DFT results

| crystal | space group | system | theory | result |
|---|---|---|---|---|
| Mo$_2$NbIr | P4$_2$/mmc, no. 131 | - | PBEsol | elastic constant C$_{33}$ 492.4 GPa; elastic constant C$_{44}$ 82.68 GPa; ν$_H$ 0.320; speed of sound (longitudinal, polycrystalline) 5.847 km s⁻¹; polycrystalline transverse sound velocity 3.009 km s⁻¹; Debye temperature from elastic wave velocities 401.7 K |
| CsKS | R$\bar{3}$m, no. 166 | - | mBEEF | calculated minimum vertical band gap 2.865 eV |
| CuAgGeSeTe$_2$ | P2$_1$, no. 4 | - | PBEsol | volume per atom 26 Å^3/atom |
| GePbSi2C3Sn | Cm | - | vdW-DF3-opt1 | DOS near E$_F$ (about ±0.4 eV) 0.115 states/eV per atom |
| Ag$_2$BC$_2$ | I4/mmm, no. 139 | - | PBEsol | volume per atom 12 Å^3/atom |
| MgHgS2 | R3m | - | r2SCAN | volume per atom 24 Å^3/atom |
| PdCl3F | Cm | - | PET-MAD-S 1.6 (machine-learned potential) | Voigt–Reuss–Hill shear modulus 13.99 GPa; Hill Young's modulus E$_H$ 36.75 GPa; maximum zone-centre phonon frequency ω$_{max}$ of the modelled cell 587.8 cm⁻¹; energy of mixing ΔE$_{mix}$ (reference states: PdF$_4$ and PdCl$_4$, both in space group I41md) 15.11 meV atom⁻¹; ν$_H$ 0.314; speed of sound (longitudinal, polycrystalline) 3.689 km s⁻¹ |
| CaAl2B2O7 | R32 | at 8 GPa | PBEsol | volume per atom 12 Å^3/atom |